When the reaction Hf(acac)4* + 4 H* (on O) → Hf vacancy holding 4 H + Hf(acac)4(g) at a top Hf atom (originally bonded to 5 O) on clean surface of amorphous HfO$_2$ (surface unit cell of 1.19 nm²) is calculated with HSE06-D3(BJ)//r2SCAN+rVV10 (remark: not checked against measurements; a state may be metastable; crowded by its periodic images; one patch of a glass that a learned potential made), the desorption energy of the etch product is 3.11 eV.